- AuTa [P4/nmm]: r2SCAN (ρλ)_ab 7.356 10⁻¹⁶ Ω m², ρλ along the c-axis 18.24 10⁻¹⁶ Ω m²